Computed values

Compound & Case & Method & Remark & Result \\
\hline
bond scission in CH$_2$NH$_2$* giving CH$_2$* and NH$_2$* on C49-TiSi$_2$(021) terminated by Si atoms (lattice constants a < c < b) & - & rev-vdW-DF2 & - & C-N separation at the saddle point for the dissociating bond 1.99 Å; magnitude of the TS imaginary frequency with the slab atoms held fixed 553 1/cm; total net Bader charge of the adsorbed species in the TS geometry -0.96 e; zero-point energy correction to the forward activation energy -0.12 eV \\
Se vacancy with added F near the interface of amorphous HfO2 on monolayer WSe2 & 1.6 Å from interface 1 in monolayer WSe$_2$ & r2SCAN+rVV10 & one site in one model; one charge is only metastable; includes a wider rearrangement of the stack; its depth differs with its charge; the same calculation in HSE06 missed its lab check & CTL (0/-1) referenced to the VBM of single-layer WSe$_2$ -0.50 eV \\